First-principles data

aqueous [Y(H3SiO4)2(H2O)6]⁺, dodecahedral, singlet, ligand bound by 2 O, protonated at O ×6; ligand, in any protonation state: silicate
functional: ωB97M-V/SMD//B3LYP-D4 with no outer waters
IAO-derived charge on the yttrium atom: 1.38 e
average net charge per H3SiO4 ligand from IAO population analysis: -0.62 e
IAO group charge averaged over the water ligands: 0.14 e
most positive H atomic charge (IAO): 0.431 e